Computed values

Compound  Space group  Method  Computed band-gap energy [eV]
LaInO  P4/nmm  vdW-DF-C09  0.0